bare Rh(111), F atom (bonded to 3 Rh of the surface) of reacted SF6 (split into F3S (on Rh) and 3 × F (on Rh)), coverage 1.01 per nm²
functional: r2SCAN+rVV10
remark: other products may be lower
length of the shortest bond from fluorine to surface rhodium: 2.20 Å
max. F-Rh bond length (adsorbate-substrate): 2.23 Å
z coordinate relative to the highest non-hydrogen atom of the slab without adsorbate: 1.6 Å